Calculated properties

BiPt3O6 (bismuth platinum oxide) in Cmmm by r²SCAN -> Bi 6s electron count per atom (filled states) 1.8, centre of gravity of the occupied Bi 6s states with respect to the Fermi energy -10.21 eV, Bi 6p electron count per atom (filled states) 1.3, centre of gravity of the occupied Bi 6p states with respect to the Fermi energy -5.55 eV, Pt 5d electron count per atom (filled states) 8.0, centre of gravity of the occupied Pt 5d states with respect to the Fermi energy -3.85 eV